Relaxed structures from a DFT study of these cases:
- tetrakis(dimethylamido)hafnium adsorbed on θ-TaN(0001), with a full layer of NH in the places of the next N
- the reaction N-H* + Hf(NMe2)4 → N-Hf(NMe2)3* + HNMe2 (Hf(NMe2)4 = tetrakis(dimethylamido)hafnium) on θ-TaN(0001), with a full layer of NH in the places of the next N

They can include metastable forms and reference structures, such as a clean host or a free molecule. Learned potentials proposed many of the starting structures, and made any amorphous part.

A slab (C6H29HfN51Ta48), relaxed in r2SCAN+rVV10 with the first 36 atoms held:
135
Lattice="10.1499 0 0 -5.0749 8.79 0 0 0 32.5" pbc="T T F"
Ta 0 0 6
Ta 5.075 0 6
Ta 2.537 1.465 6
Ta 7.612 1.465 6
Ta 0 2.93 6
Ta 5.075 2.93 6
Ta -2.537 4.395 6
Ta 2.537 4.395 6
Ta 0 5.86 6
Ta 5.075 5.86 6
Ta -2.537 7.325 6
Ta 2.537 7.325 6
N 3.383 0 7.44
N 8.458 0 7.44
N 0.846 1.465 7.44
N 5.921 1.465 7.44
N -1.692 2.93 7.44
N 3.383 2.93 7.44
N 0.846 4.395 7.44
N 5.921 4.395 7.44
N -1.692 5.86 7.44
N 3.383 5.86 7.44
N -4.229 7.325 7.44
N 0.846 7.325 7.44
Ta 0 0 8.88
Ta 5.075 0 8.88
Ta 2.537 1.465 8.88
Ta 7.612 1.465 8.88
Ta 0 2.93 8.88
Ta 5.075 2.93 8.88
Ta -2.537 4.395 8.88
Ta 2.537 4.395 8.88
Ta 0 5.86 8.88
Ta 5.075 5.86 8.88
Ta -2.537 7.325 8.88
Ta 2.537 7.325 8.88
N 3.384 0.001 10.314
N 8.458 0 10.314
N 0.845 1.466 10.314
N 5.921 1.464 10.312
N -1.69 2.929 10.313
N 3.383 2.931 10.313
N 0.846 4.394 10.315
N 5.92 4.396 10.312
N -1.691 5.86 10.313
N 3.383 5.861 10.315
N -4.23 7.325 10.314
N 0.846 7.325 10.315
Ta -0.001 0.001 11.771
Ta 2.536 1.465 11.767
Ta 7.612 1.465 11.768
Ta 0.001 2.932 11.773
Ta 5.077 2.93 11.765
Ta -2.537 4.393 11.763
Ta 2.539 4.397 11.77
Ta 0 5.858 11.77
Ta 5.077 5.861 11.772
Ta -2.539 7.323 11.768
Ta 2.537 7.325 11.772
Ta -0.003 8.786 11.77
N 8.454 0.003 13.173
N 0.842 1.471 13.177
N 5.916 1.463 13.177
N -1.69 2.932 13.176
N 3.39 2.931 13.168
N 0.845 4.403 13.182
N 5.925 4.396 13.171
N -1.697 5.854 13.161
N 3.393 5.863 13.182
N -4.224 7.323 13.181
N 0.838 7.319 13.178
N -1.694 8.782 13.173
Ta 10.131 0.013 14.639
Ta 2.539 1.477 14.622
Ta 7.606 1.473 14.632
Ta 5.087 2.931 14.621
Ta 2.561 4.39 14.637
Ta 7.615 4.383 14.637
Ta 2.541 7.333 14.64
Ta -0.005 8.781 14.641
Ta 0.002 2.941 14.657
Ta -0.037 5.849 14.66
Ta 5.083 5.863 14.652
Ta -2.536 7.292 14.66
N 3.379 0.032 15.846
N 8.452 0.005 15.872
N 0.86 1.454 15.871
N 5.92 1.47 15.867
N -1.688 2.938 15.939
N 3.391 2.927 15.857
N 0.881 4.411 15.858
N -1.699 5.858 15.88
N 3.371 5.867 15.878
N 0.862 7.333 15.868
N -4.246 7.363 15.86
N 5.961 4.446 15.961
H 5.572 3.89 16.722
H 3.371 0.059 16.854
H 0.905 1.37 16.878
H 5.94 1.492 16.881
H 8.431 2.558 16.883
H 3.331 2.889 16.865
H 0.883 4.535 16.861
H 3.363 5.893 16.89
H -4.126 7.307 16.872
H 0.856 7.31 16.881
H 3.385 8.76 16.884
Hf -2.516 4.885 17.662
H 0.172 2.938 17.767
H 4.464 4.188 18.207
H -1.339 7.513 18.309
H -2.7 8.643 18.549
H 4.535 2.447 18.56
N -3.198 6.583 18.629
N 6.4 3.464 18.683
C 0.155 3.4 18.752
C 4.961 3.434 18.828
N -0.874 4.411 18.841
H 1.161 3.816 18.949
C -2.273 7.671 18.858
H 6.547 1.425 19.249
H 5.029 5.983 19.234
H 5.266 7.737 19.171
C 5.753 6.776 19.414
C 6.943 2.419 19.53
H 8.028 2.379 19.468
H 0.01 2.606 19.506
H 4.654 3.625 19.87
H -2.017 7.772 19.925
C -0.885 4.921 20.207
H -1.706 5.618 20.369
H 0.059 5.433 20.452
H 5.967 6.795 20.495
H 6.673 2.566 20.589
H -1 4.099 20.931

A slab (C6H29HfN51Ta48), relaxed in r2SCAN+rVV10 with the first 36 atoms held:
135
Lattice="10.1499 0 0 -5.0749 8.79 0 0 0 32.5" pbc="T T F"
Ta 0 0 6
Ta 5.075 0 6
Ta 2.537 1.465 6
Ta 7.612 1.465 6
Ta 0 2.93 6
Ta 5.075 2.93 6
Ta -2.537 4.395 6
Ta 2.537 4.395 6
Ta 0 5.86 6
Ta 5.075 5.86 6
Ta -2.537 7.325 6
Ta 2.537 7.325 6
N 3.383 0 7.44
N 8.458 0 7.44
N 0.846 1.465 7.44
N 5.921 1.465 7.44
N -1.692 2.93 7.44
N 3.383 2.93 7.44
N 0.846 4.395 7.44
N 5.921 4.395 7.44
N -1.692 5.86 7.44
N 3.383 5.86 7.44
N -4.229 7.325 7.44
N 0.846 7.325 7.44
Ta 0 0 8.88
Ta 5.075 0 8.88
Ta 2.537 1.465 8.88
Ta 7.612 1.465 8.88
Ta 0 2.93 8.88
Ta 5.075 2.93 8.88
Ta -2.537 4.395 8.88
Ta 2.537 4.395 8.88
Ta 0 5.86 8.88
Ta 5.075 5.86 8.88
Ta -2.537 7.325 8.88
Ta 2.537 7.325 8.88
N 3.384 0.001 10.314
N 8.457 0 10.313
N 0.845 1.465 10.312
N 5.921 1.465 10.314
N -1.691 2.929 10.314
N 3.383 2.931 10.314
N 0.847 4.395 10.314
N 5.92 4.395 10.313
N -1.691 5.86 10.312
N 3.384 5.86 10.315
N 0.846 7.326 10.314
N 5.92 7.324 10.313
Ta 10.149 0 11.767
Ta 2.536 1.464 11.766
Ta 7.61 1.467 11.769
Ta 0 2.934 11.768
Ta 5.075 2.93 11.77
Ta -2.538 4.395 11.766
Ta 2.54 4.396 11.771
Ta 0.001 5.861 11.771
Ta 5.077 5.859 11.774
Ta -2.538 7.323 11.765
Ta 2.538 7.325 11.77
Ta -0.001 8.787 11.771
N 8.46 0.007 13.172
N 0.841 1.466 13.173
N 5.916 1.465 13.179
N -1.692 2.938 13.171
N 3.388 2.925 13.173
N 0.847 4.402 13.179
N 5.924 4.396 13.18
N -1.692 5.86 13.16
N 3.397 5.863 13.183
N 0.84 7.321 13.18
N 5.92 7.321 13.178
N -1.695 8.78 13.169
Ta 2.537 1.461 14.627
Ta 7.611 1.468 14.642
Ta -0.003 2.938 14.635
Ta 5.073 2.934 14.633
Ta -2.529 4.399 14.644
Ta 2.559 4.393 14.639
Ta -2.534 7.314 14.644
Ta 2.547 7.334 14.631
Ta -0.009 8.786 14.644
Ta 5.07 8.788 14.625
Ta -0.031 5.861 14.667
Ta 5.073 5.856 14.665
N 3.379 0.025 15.851
N 0.849 1.459 15.86
N 5.922 1.47 15.876
N 3.381 2.921 15.863
N 8.466 2.906 15.859
N 0.876 4.382 15.853
N -1.687 5.86 15.872
N 3.359 5.881 15.867
N -4.213 7.309 15.945
N 0.865 7.337 15.868
N 3.388 8.788 15.869
N 5.966 4.415 15.977
H 5.721 3.895 16.821
H 5.641 7.728 16.826
H 8.434 0.023 16.881
H 5.926 1.428 16.888
H 0.848 1.479 16.872
H 3.322 2.81 16.867
H -1.722 3.033 16.868
H 0.902 4.363 16.861
H 3.341 5.951 16.874
H 0.867 7.339 16.881
H -1.803 8.658 16.853
Hf -3.057 5.838 17.553
H 3.992 4.386 17.709
H -0.084 5.167 18.22
H -0.102 3.41 18.482
N -2.45 7.611 18.521
H 2.044 0.863 18.583
N -1.988 4.383 18.609
C 4.185 4.736 18.72
H -0.423 7.081 18.7
H -4.37 8.479 18.661
H 4.35 0.032 18.781
C -0.556 4.369 18.797
N 5.398 5.509 18.788
H 7.958 2.317 19.033
H 3.299 5.312 19.048
C -3.335 8.662 18.97
C -1.127 7.831 19.063
H 6.488 3.29 19.261
C 7.574 3.298 19.368
H 4.223 3.853 19.386
H -0.283 4.512 19.855
H -3.346 8.749 20.068
C 5.604 5.878 20.183
H -1.117 7.79 20.165
H -3.592 6.386 20.326
H 7.808 3.371 20.442
H 4.802 6.54 20.549
H 5.601 4.988 20.832
